DFT results

Q: What does r²SCAN give for α-Ga2O3 (R-3c) with 1.56 % of the Ga atoms substituted by Mo, i.e. 6.5×10²⁰ Mo per cm³ (periodic array of neutral dopants, at the undoped r2SCAN lattice, no spin-orbit coupling) (remark: not checked against measurements)?
A: The average energy of the spin-majority Mo d-derived level within the conduction band, referenced to the valence-band maximum is 6.78 eV, the majority-spin conduction-band Mo d level, bottom relative to E_VBM is 6.73 eV, the top of the majority-spin Mo d level in the conduction band above the valence band edge is 6.90 eV, the filling fraction of the majority-spin Mo d state in the conduction band is 0.0 % and the PDOS weight on Mo of the majority-spin Mo-d conduction-band level is 30 %.